Calculated properties

According to ωB97M-V//ωB97X-D3(BJ), the gas-phase dissociation CoCp(PF3)⁻ → Co(PF3) + Cp⁻ (remark: not checked against measurements; spin-contaminated) has a dissociation energy at 0 K of 3.34 eV.
At the ωB97M-V with measured sublimation enthalpies level, the reaction 1/2 Co2(CO)8(g) + 4 H2O2(g) → Co(s) + 4 CO2(g) + 4 H2O(g) (remark: this method missed its lab check) shows a ΔH_298K for the reaction of -15.63 eV.
At the HSE06 on r2SCAN geometries level, an O atom (bonded to 4 In at 2.10 to 2.25 Å) in amorphous In-Ga oxide (In:Ga = 2:1) (defect-free, quenched sample 6) (remark: such values missed their lab check; a learned potential made the glass) shows a ¹⁷O C_Q of 1.93 MHz.
At the HSE06 ΔSCF on r2SCAN+rVV10 geometries level, an N atom (bonded to 2 C and Si, and to Mg of the surface; one of 2 alike) of intact adsorbed SiMe2(NMe2)2 on clean MgO(100) surface (adsorption density 0.71 nm⁻²) (remark: not checked against measurements) shows a ΔBE(N 1s) relative to N bonded to 2 C and 1 Si in Me2Si(NMe2)2(g) of 0.35 eV.
According to HSE06 on r2SCAN geometries, a Ga atom (bonded to 4 O; to 5 O without the defect; 3.76 Å from the defect) at an O vacancy (charge +2; the missing O was bonded to 3 Ga; nearest metals Ga at 1.9 Å, Ga at 1.9 Å, Ga at 2.0 Å, Ga at 3.1 Å and Ga at 3.2 Å) in amorphous Ga2O3 (a-Ga2O3) (remark: such values missed their lab check; a learned potential made the glass) has a ⁷¹Ga C_Q of -19.0 MHz.
At the PBEsol on r2SCAN geometries level, Ag diffusion via vacancies in NbB2 (niobium diboride) (space group P6/mmm) (Nb-site substitutional–vacancy pair, vacancy also on the Nb site) (remark: not checked against measurements; an upper bound; activation energies built on it missed their lab check) shows a migration barrier within the (001) plane of 5.70 eV, an upper bound on the 3D migration barrier of 8.34 eV and a highest saddle-point energy for solute jumps, relative to the most stable solute–vacancy pair of 0.42 eV.
At the ωB97M-V//r2SCAN+rVV10 level, In(CH3)3/GaP(110) (clean surface) (coverage 0.80 per nm², reacted: split into InC2H6 (on P) and CH3 (on Ga), 1 In-C bond opened) (remark: the same calculation in r2SCAN+rVV10 missed its lab check; other products may be lower) shows a reactive adsorption energy relative to the gas-phase molecule (negative = exothermic) of -1.90 eV.
At the B3LYP-D4/C-PCM level, the third saddle point on the path for oxidation of the Ga-As bond of the Ga(OH)2(H2O)-AsH2 cluster (GaAs model) by Br2 in water (3 further explicit waters, etchant at 1 mol/L, multistep oxidation; at this point: Ga-Br forms, Ga-As breaks and As-Br breaks) shows an imaginary frequency magnitude of 51 1/cm.